DFT results

NaBaCoF6 [P21/c, #14] | r²SCAN+U | net spin moment 0.0 μB/atom
HfCuAl [P-62m] | r2SCAN meta-GGA | ⟨q_Bader⟩(Hf) 1.46 e | ⟨q_Bader⟩(Cu) -2.41 e | ⟨q_Bader⟩(Al) 0.94 e